Computed values

According to harmonic transition-state theory on RPBE//rev-vdW-DF2, the reaction Ru(cymene)(tmm)* + O* → Ru(CH2C(CH)CH2)(cymene)* + OH* on Ru(0001) precovered with 5.0 O per nm² (1.59 nm² cell, cymene: p-cymene, tmm: trimethylenemethane) (remark: may be too fast, as any rise to the separated fragments isn't counted) has a log10 k_fwd (s⁻¹ per site, unit coverages) at 200 °C of 13.0, a log10 k_fwd (s⁻¹ per site, unit coverages) at 300 °C of 13.1 and a log10 k_fwd (s⁻¹ per site, unit coverages) at 400 °C of 13.1.
According to harmonic transition-state theory on rev-vdW-DF2, the surface reaction CH₃CH₂I_ads → C₂H₅_ads + I_ads on Mo(110) with 10.7 × 10¹⁴ cm⁻² of preadsorbed O (simulation cell of 1.12 nm² in the surface plane) (remark: this method missed its lab check on clean surfaces' barriers; the layer has a lower arrangement that the search missed; the barrier may be too high, as the path starts above the reactants' lowest state; the layer rearranges into a higher form than its reference, and a lower one may exist) has a 200 °C forward rate constant, log10(k/s⁻¹) of 3.9, a 300 °C forward rate constant, log10(k/s⁻¹) of 5.5, a 400 °C forward rate constant, log10(k/s⁻¹) of 6.7 and a log10 of the reverse rate coefficient in s⁻¹ per surface site at 300 °C, for unit coverages of the reacting species of -6.2.